Simulation summary

When Ge1 N1 Pt1 Sc2 Sr1 Th1 [P4/nmm] (element: N, hole: whole) is calculated with r²SCAN, with a whole hole, the first-inflection energy of the nitrogen K absorption edge with a full 1s core hole is 397.3 eV, the N K-edge first-peak energy with a full core hole is 397.9 eV, the N K-edge XANES first-peak cross section (full core hole) is 1.234 Mb and the energy of the strongest N K-edge peak (full core hole) is 401.9 eV.